## trisilylamine adsorbed on bare NiAl(110), adsorbed without dissociation, 1.08/nm²
vdW-DF2 results
remark: the same calculation in r2SCAN+rVV10 missed its lab check; at best metastable, as a reacted form is lower in r2SCAN+rVV10
E$_{ads}$ (negative for stable adsorption): -0.43 eV

## AlMe3 adsorbed on AlN(0001), with NH2 on three in four of the top Al atoms and NH3 on the rest, adsorbed without dissociation, 1.00/nm²
HSE06-D3//r2SCAN+rVV10 results
remark: not checked against measurements; the slab has an unscreened polarization field; counts from the monomer, though the vapour can be largely dimers
E$_{ads}$ (negative for stable adsorption): -1.20 eV

## B2H6 adsorbed on Si(100)-(2×1), with one OH and one H on each dimer, and every OH on the same side of the row, coverage 0.85 per nm², intact
rev-vdW-DF2//r2SCAN+rVV10 results
remark: not checked against measurements
E$_{ads}$ (negative for stable adsorption): -0.26 eV

## cyclic CH$_{2}$CH$_{2}$CH$_{2}$CHCH adsorbed on Si-terminated Mo$_{3}$Si(110)
rev-vdW-DF2 results
remark: this method missed its lab check
adsorption energy (negative values indicate binding): -0.87 eV
formation energy relative to CH$_{4}$(g) and H$_{2}$(g): 3.94 eV

## SiHMe3 adsorbed on dried amorphous SiO2, with strained, exposed Si and 1.4 free OH per nm², adsorbed without dissociation, 0.69/nm²
HSE06-D3//r2SCAN+rVV10 results
remark: the same calculation in r2SCAN+rVV10 missed its lab check; one small patch, and a learned potential made the glass; the surface is metastable, as it has a lower form; at best metastable, as a reacted form is lower in r2SCAN+rVV10
E$_{ads}$ (negative for stable adsorption): -0.66 eV

## SiMe3Cl adsorbed on β-Si3N4(0001) with 6.0 F and 6.0 NH per nm², coverage 0.67 per nm², intact
CCSD(T)-corrected RPA+rSE//r2SCAN+rVV10 results
remark: not checked against measurements
E$_{ads}$ (negative for stable adsorption): -0.39 eV

## (2,4-dimethylpentadienyl)(ethylcyclopentadienyl)ruthenium adsorbed on hydroxylated anatase TiO2(001), with 4.7 terminal OH per nm², adsorbed without dissociation, 0.78/nm²
ωB97M-V//r2SCAN+rVV10 results
remark: not checked against measurements; the real surface's reconstruction is left out
E$_{ads}$ (negative for stable adsorption): -1.15 eV

## SiPh(OMe)3 adsorbed on TiN(111), with a full layer of O in the places of the next N, and H on one O in three, adsorbed without dissociation, 0.62/nm²
vdW-DF2 results
remark: not checked against measurements; an idealized termination
E$_{ads}$ (negative for stable adsorption): -1.19 eV